Simulation summary

Ag5Ga (C2/m)
functional: r2SCAN meta-GGA
lowest principal resistivity ρ_min at 300 K (phonon scattering only): 6.37 μΩ cm

ScNi2Ge (P63/mmc)
functional: DFT (PBEsol)
lowest principal resistivity ρ_min at 300 K (phonon scattering only): 11.44 μΩ cm
ratio of the resistivity along the least conductive direction to that along the most conductive: 3.23
electron-phonon resistivity at 77 K in the Ziman approximation: 2.06 μΩ cm
phonon-limited (1/ρ)(dρ/dT) at T = 300 K: 0.369 % per K
electron momentum relaxation time at 300 K (Drude model): 14.9 fs
Drude plasma frequency ωp from PBEsol: 4.69 eV

Ni3PdSi4 (P21/m)
functional: r2SCAN meta-GGA
lowest principal resistivity ρ_min at 300 K (phonon scattering only): 12.20 μΩ cm

Pd5ZnP (P4/mmm)
functional: DFT (PBEsol)
lowest principal resistivity ρ_min at 300 K (phonon scattering only): 11.54 μΩ cm
ratio of the resistivity along the least conductive direction to that along the most conductive: 1.26
electron-phonon resistivity at 77 K in the Ziman approximation: 2.39 μΩ cm
phonon-limited (1/ρ)(dρ/dT) at T = 300 K: 0.358 % per K
electron momentum relaxation time at 300 K (Drude model): 17.6 fs
Drude plasma frequency ωp from PBEsol: 4.56 eV